First-principles data

With PET-OMat-S+D3(BJ) (machine-learned potential), we obtain for KGaGeSeS₃ [P1] a Hill shear modulus of 7.62 GPa, a VRH Young's modulus of 20.53 GPa, a Voigt-Reuss-Hill Poisson ratio ν_VRH of 0.348, an isotropic aggregate VP of 3.239 km s⁻¹, a transverse sound velocity vt of the polycrystalline aggregate of 1.565 km s⁻¹ and a ΘD (elastic) of 174.1 K.

With DFT-PBEsol, we obtain for Pd2AlSn3 [Pn-3m] a Hill shear modulus of 27.67 GPa, a VRH Young's modulus of 75.86 GPa, a maximum zone-centre vibrational frequency of the computational cell of 193.4 cm-1, a Voigt-Reuss-Hill Poisson ratio ν_VRH of 0.371, an isotropic aggregate VP of 4.138 km s⁻¹ and a transverse sound velocity vt of the polycrystalline aggregate of 1.874 km s⁻¹.

With DFT-PBEsol, we obtain for Ga₂Al₃As₄Bi [R3m] a Hill shear modulus of 32.88 GPa, a VRH Young's modulus of 83.84 GPa, a C11 of 111.1 GPa, a C12 of 41.98 GPa, a C13 of 32.17 GPa and a C33 of 124.0 GPa.

Calculations on K3Rh3TeSe5 [Cm] with DFT-PBEsol yield a Hill shear modulus of 28.62 GPa, a VRH Young's modulus of 73.01 GPa, a maximum zone-centre vibrational frequency of the computational cell of 232.5 cm-1, a formation energy referenced to the R3̄m phases of KRhSe₂ and KRhTe₂ of 11.33 meV/atom, a Voigt-Reuss-Hill Poisson ratio ν_VRH of 0.276 and an isotropic aggregate VP of 4.032 km s⁻¹.

With PET-OMat-S (machine-learned potential), we obtain for HfTi₃Cu₂ [P4mm] a Hill shear modulus of 52.08 GPa, a VRH Young's modulus of 136.1 GPa, a C11 of 183.5 GPa, a C12 of 64.93 GPa, a C13 of 101.2 GPa and a C33 of 153.1 GPa.

Calculations on Al₃As₂Sb [Imm2] with PET-MAD-S 1.6 (machine-learned potential) yield a Hill shear modulus of 35.01 GPa, a VRH Young's modulus of 88.02 GPa, a Voigt-Reuss-Hill Poisson ratio ν_VRH of 0.257, a Vickers hardness predicted by an empirical model of 5.286 GPa, an isotropic aggregate VP of 5.237 km s⁻¹ and a transverse sound velocity vt of the polycrystalline aggregate of 2.994 km s⁻¹.

Calculations on Cs₂ZnI₃Cl [Immm] with PET-MAD-S 1.6 (machine-learned potential) yield a Hill shear modulus of 8.51 GPa, a VRH Young's modulus of 21.48 GPa, a Voigt-Reuss-Hill Poisson ratio ν_VRH of 0.262, an isotropic aggregate VP of 2.460 km s⁻¹, a transverse sound velocity vt of the polycrystalline aggregate of 1.397 km s⁻¹ and a ΘD (elastic) of 134.5 K.

Calculations on Ag3NbSe2Te2 [Cmm2] with PET-OMAD-S (machine-learned potential) yield a Hill shear modulus of 11.75 GPa, a VRH Young's modulus of 30.41 GPa, a Voigt-Reuss-Hill Poisson ratio ν_VRH of 0.294, an isotropic aggregate VP of 2.637 km s⁻¹, a transverse sound velocity vt of the polycrystalline aggregate of 1.423 km s⁻¹ and a ΘD (elastic) of 152.7 K.